Computed values

According to r²SCAN, Ag substituting for In (8-fold site) in Sr3Mg2In9 (C2/m) (1 in 18) has a substitution energy E_sub of 0.00 eV.